Simulation summary

Calculations on monoclinic Mo8NbW2(100) (space group C2/m) (11.2-Å-thick slab) with r²SCAN+SOC yield a DOS near EF (about ±0.2 eV) of 0.720 states/eV per atom.
Calculations on the (10-10) surface of Cd6S2Se3Te (space group P31m) (19.3 Å film) with PBEsol+D3(BJ) (remark: doubtful: it includes the strain energy of another functional's geometry) yield a surface energy per unit area of 0.53 J m-2.
With HSE06 hybrid DFT, we obtain for monoclinic Br2O2Pb4S(010) (space group C2/m) (6.1-Å-thick slab) an avg. NN distance rNN of 2.427 Å, a slab thickness d between the centres of the outermost atoms of 4.156 Å and a minimum interatomic distance of 2.053 Å.
With HSE06 hybrid DFT, we obtain for Mn substituting for Ti in corundum-type Ti2O3 (space group R-3c) (1 in 16) (remark: doubtful: the run may have ended in a false, metastable or unconverged electronic or spin state) a total magnetic moment per cell of 5 μ_B.
With DFT-LDA, we obtain for monoclinic GaLa2Pt6 (space group C2/m) a calculated band gap Eg of 0.00 eV.
With DFT (PBEsol), we obtain for a neutral La self-interstitial in tetragonal LaSc3Zn4 (space group P4/mmm) (calculated in a cell of 32 atoms) a DOS near EF (about ±0.4 eV) of 0.883 states/eV per atom.
Calculations on YSnSe2O (space group P4/nmm) with r²SCAN+D3(BJ) yield a length of lattice vector a of 3.864 Å and a c-axis length of 14.90 Å.
Calculations on monoclinic Mo2S3Se3Ti (space group Cm) with HSE06+D3(BJ) (remark: doubtful) yield a calculated largest gap near EF of 0.573 eV.
Calculations on triclinic Al2As4Ba2Ca (space group P-1) with r2SCAN meta-GGA yield a length of lattice vector a of 4.146 Å, a unit cell dimension b of 7.810 Å and a c-axis length of 8.272 Å.
Calculations on Ge substituting for As in trigonal AsIn6P4Sb (space group P3m1) (1/4 substitution) with HSE06 hybrid DFT (remark: doubtful) yield a total magnetic moment per cell of 0.000 μ_B and a maximum atom-resolved spin moment of 0.000 μ_B.
Calculations on orthorhombic AgBiF2S(110) (space group Cmcm) (11.0-Å-thick slab) with r2SCAN meta-GGA (remark: doubtful: the cells may differ in a second way, such as a distortion that only some of them made, so their differences needn't come from the stated change) yield a calculated band gap Eg of 2.89 eV.
Calculations on Si substituting for Ge (site 3 of 5) in trigonal Ge11Sn (space group P31m) (1/66 substitution) with DFT (PBEsol) yield a substitutional energy of 0.11 eV.
Calculations on hexagonal Cs2Ni3S4 (space group P63/mmc) with r2SCAN meta-GGA yield a length of lattice vector a of 5.847 Å and a c-axis length of 15.25 Å.
Calculations on tetragonal Co2Pt (space group I4/mmm) with HSE06 hybrid DFT (remark: doubtful: the cells may be in different spin or electronic states, so their differences needn't come from the stated change) yield a DOS near EF (about ±0.4 eV) of 0.395 states/eV per atom, a DOS spin polarization near EF of -37.91 % and a maximum atom-resolved spin moment of 2.135 μ_B.
With DFT (PBEsol), we obtain for hexagonal Pd6SiSn2 (space group P-62m) a min. optical phonon freq. at Γ (imag. as negative) of 86.35 cm-1.
Calculations on a neutral Zr-on-Ga antisite in Zr5Ga2Sb (space group Fmmm) (32-atom cell) with r²SCAN+SOC yield a DOS near EF (about ±0.4 eV) of 0.894 states/eV per atom.